Crystal & Case & Functional & Remark & Result \\
\hline
clean Si(001)-2×1 with rebonded SB steps & reaction GeH4(g) → GeH3* + H* (dissociative adsorption) at two neighbouring rebonded atoms at a step's foot (bare Si and bare Si), 4.73 nm² cell & r2SCAN+rVV10 & a structure isn't fully relaxed; the steps were kept buckled, though a level form with spins is lower in some methods & zero-point correction to the reaction energy (from the separated reactants to the product) 0.07 eV \\
fluorinated anatase TiO2(101), with 5.2 terminal F and 5.2 bridging F per nm² & etch step *TiF2 + HF(g) → *TiF2-F + H (on 1 F) (HF splitting its H-F bond), lateral cell size: 1.16 nm² & r2SCAN+rVV10 & other bonds change too; the product isn't quite the equation's & zero-point correction to the reaction energy (from the separated reactants to the product) 0.06 eV \\
AlN(0001), with three F for every four top Al atoms & etch step *AlF2 + HCl(g) → *AlF2-Cl + H (on 1 N) (HCl splitting its H-Cl bond), in-plane supercell area: 1.00 nm2 & r2SCAN+rVV10 & other bonds change too; the polar slab has an unscreened field; the product isn't quite the equation's & zero-point correction to the reaction energy (from the separated reactants to the product) 0.17 eV \\
Ru(0001) surface, no adsorbates or surface termination groups & reaction SiHMe3 → SiMe3* + H* (dissociative adsorption), 1.01 nm² simulation cell & r2SCAN+rVV10 & - & zero-point correction to the reaction energy (from the separated reactants to the product) -0.07 eV \\
HfO2 in the amorphous state & reaction Hf-O + HBr → Hf-Br + H-O of one molecule with one Hf-O bond, for one 2.17 Å bond chosen for a low-energy transition state, attacked Hf bonded to 7 O, leaving O bonded to 4 Hf at 101°, 106° and 130° to that bond & r2SCAN+rVV10 & a learned potential made the glass; other bonds change too; the molecule splits at another bond first; the attacked bond doesn't fully break & zero-point correction to the reaction energy (from the free gas and the empty glass) 0.17 eV \\
W(110) whose terrace holds 5.3 Cl atoms per nm² & etch step *WOCl2 + *Cl → WOCl3(g) (the W is an adatom, and takes Cl from the terrace), in-plane supercell area: 1.13 nm2 & r2SCAN+rVV10 & the open-shell product is less sure & zero-point correction to the reaction energy (to the separated products) -0.03 eV \\
Nb(110) with 4.9 Cl per nm² on its terrace & etch step *NbOCl + *Cl → NbOCl2(g) (the Nb is an adatom, and takes Cl from the terrace), 1.23 nm² cell & r2SCAN+rVV10 & the open-shell product is less sure & zero-point correction to the reaction energy (to the separated products) -0.05 eV \\
pristine Cu2O(111) surface & ligand transfer O* + SO2Cl2 → O-SO2Cl* + Cl*, which hands Cl to a top Cu atom (originally bonded to 1 O), in-plane supercell area: 1.24 nm2 & r2SCAN+rVV10 & - & zero-point correction to the reaction energy (from the separated reactants to the product) 0.02 eV \\
hydroxylated monoclinic ZrO2(001), with 7.5 bridging OH per nm² & reaction O-H* + HfCp(NMe2)3 → O-Hf(C5H5)(NMe2)2* + HNMe2 (first ligand exchange), computational cell spanning 1.07 nm^2 & r2SCAN+rVV10 & - & zero-point correction to the reaction energy (from the separated reactants to the separated products) 0.00 eV \\
Au(111) whose terrace holds 3.4 Cl atoms per nm² & etch step *AuCl + *Cl → AuCl2(g) (the Au is an adatom, and takes Cl from the terrace), in-plane supercell area: 1.16 nm2 & r2SCAN+rVV10 & the open-shell product is less sure & zero-point correction to the reaction energy (to the separated products) -0.01 eV \\
bare (10-10) surface of wurtzite ZnO & reaction SiMe3(NMe2) → SiMe3* + NMe2* (dissociative adsorption), 1.34 nm² simulation cell & r2SCAN+rVV10 & a structure isn't fully relaxed; charge probably enters the slab's conduction band, so it's sensitive to the k-mesh and method & zero-point correction to the reaction energy (from the separated reactants to the product) -0.02 eV \\
Si0.75Ge0.25(001)-(2×1) with H background coverage around the reaction site, fully strained to Si (−1.0%) & reaction Cl* + H* → HCl(g) (recombinative desorption) at neighbouring atoms of two dimers in one row (Ge-Cl and Ge-H), 2.36 nm² simulation cell & r2SCAN+rVV10 & one random arrangement of the alloy & zero-point correction to the reaction energy (to the separated products) -0.06 eV \\